Simulation summary

| compound | space group | system | method | remark | surface formation energy [J m⁻²] |
|---|---|---|---|---|---|
| Sr2RhO5 | P21/c | (10-1) surface plane | r2SCAN | perhaps lowered by a distortion | 0.6 |